DFT results

| formula | symmetry | system | method | remark | result |
|---|---|---|---|---|---|
| a-In–Ga–Zn–O with cation ratio In:Ga:Zn = 2:1:3 | - | Zn atom (bonded to 4 O at 1.95 to 2.04 Å), no defects, quench #7 | r2SCAN meta-GGA | such values missed their lab check; a learned potential made the glass | C_Q (e²qQ/h) of ⁶⁷Zn -12.5 MHz; quadrupole asymmetry parameter η 0.66 |
| ZrHfO4 | Pc, no. 7 | H–Al complex (H(i)–Al(Zr)), polar orthorhombic phase, Hf and Zr in alternate (001) planes, charge +1, spin 1/2, about C1 symmetry, nucleus: Hf with 7 O at 2.05 to 2.27 Å, 2.11 Å from the atom with the most spin | HSE06 hybrid DFT | a lower, rearranged state exists; the isotropic part lacks core polarization | ¹⁷⁷Hf isotropic hyperfine parameter a_iso -13.8 MHz; ¹⁷⁷Hf anisotropic hyperfine parameter b (A∥ = a + 2b) -0.39 MHz |
| the gas-phase abstraction Ti(N(CH3)2)2Cl2 + OH → Ti(CH3NCH2)(N(CH3)2)Cl2 + H2O | - | - | ωB97M-V//ωB97X-D3(BJ) | - | Eckart-barrier tunneling enhancement factor at the highest saddle point at 100 °C 1; Eckart-barrier tunneling enhancement factor at the highest saddle point at 200 °C 1; Eckart-barrier tunneling enhancement factor at the highest saddle point at 300 °C 1; Eckart-barrier tunneling enhancement factor at the highest saddle point at 400 °C 1 |
| reaction Ru(CH2CHCHCH2)(PhEt)* → Ru(PhEt)* + CH2CHCHCH2* on Ru(0001) precovered with 5.0 O per nm² | - | 1.59 nm² cell, PhEt: ethylbenzene | optB88-vdW//rev-vdW-DF2 | the same calculation in rev-vdW-DF2 missed its lab check on clean surfaces' barriers; the barrier may be far too high, as the path may not begin at the reactant's lowest pose; DFT didn't follow the whole path | transition-state energy relative to the gas-phase reactant -1.58 eV; ΔEa,app (covered − clean), with gas-phase reference states 1.08 eV |
| underdense amorphous InGaZnO4 of density 4.75 g/cm³ | - | O atom (bonded to 2 In and 1 Zn; 3.79 Å from the defect) at an O vacancy holding two H (charge 0; as two H on metals; the missing O was bonded to 2 In, 1 Ga and 1 Zn; nearest metals In at 2.0 Å, Ga at 2.3 Å, Zn at 2.6 Å, In at 2.6 Å and Zn at 3.5 Å) | r2SCAN meta-GGA | not checked against measurements; a learned potential made the glass; includes a lasting rearrangement of the glass; with the core hole its sign may differ | initial-state oxygen 1s core-electron binding energy minus its mean value in the film without defects 0.25 eV; O 1s binding energy shift in the initial-state approximation, relative to the same atom without the defect 0.39 eV |
| bare TiN(100) | - | surface Ti atom (bonded to 5 N, and to C of the adsorbate; 0.1 Å above the adsorbate-free surface's top heavy atom) beside intact adsorbed HCHO, coverage 0.86 per nm² | RPBE ΔSCF on r2SCAN+rVV10 geometries | its lab check passed, but had no case like this; its calibration, in a metal, may not carry over | binding energy of the Ti 2p3/2 photoemission line (zero at the Fermi level, calibrated using one measured line) 454.95 eV |
| CdMg3Te4 | P-43m, no. 215 | Ti at an interstitial site, atomically ordered alloy | DD-RSH-CAM | a lower state may be missing; this method missed its lab check on levels | emission linewidth at 300 K for hole capture by the +1 charge state 0.29 eV |
| cleavage of AlFI2* into AlI2* + F* on a D0₂₃ ZrAl3(110) slab terminated by Al | - | - | rev-vdW-DF2 | this method puts whole depositions too far uphill | ΔEr (each adsorbed species calculated separately) 0.19 eV |
| monoclinic (P21/c) Hf0.5Zr0.5O2 with Sr on 3.12% of the cation sites, compensating vacancies on 1.56% of the O sites and uncompensated vacancies on 3.12% of the O sites | - | stress-free, one quasi-random Zr16Hf15SrO61 cell | r2SCAN+rVV10 | not checked against measurements | shortest cell edge in the pseudocubic setting 5.110 Å; intermediate pseudocubic lattice constant 5.217 Å; longest pseudocubic lattice constant 5.266 Å |
| oxygen vacancy (V_O) in amorphous tin zinc oxide with Sn:Zn = 1:1 | - | site-averaged | HISS | a learned potential made the glass; not checked against measurements | lowest single-hop vacancy migration barrier, charge +2 0.60 eV |
| otherwise clean InP(001)(2×4) terminated by heterodimers | - | reaction AsH2C(CH3)3(g) + Cl* → AsHC(CH3)3* + HCl(g) (exchange with a surface group; the molecule's H atom bonds to the surface group's Cl atom, and the rest of the molecule stays on the surface) at a surface In atom, an adjacent P capped with H, A_cell = 2.77 nm² | r2SCAN+rVV10 | its k-points omit Γ, so the gap may be too wide | pre-reaction HOMO level of the slab relative to E_vac -5.05 eV; pre-reaction slab LUMO (vs. vacuum) -3.72 eV; energy of the slab's highest occupied state with respect to vacuum after reaction and desorption of any gaseous byproduct -3.91 eV |
| polar orthorhombic (Pca21) Hf0.5Zr0.5O2 with Zn on 3.12% of the cation sites and compensating vacancies on 1.56% of the O sites | - | clamped to the polar phase's (001) plane at -2% biaxial strain, in its own lowest orientation, one quasi-random Zr16Hf15ZnO63 cell | r2SCAN+rVV10 | not checked against measurements | shortest cell edge in the pseudocubic setting 4.937 Å; intermediate pseudocubic lattice constant 5.138 Å; longest pseudocubic lattice constant 5.265 Å |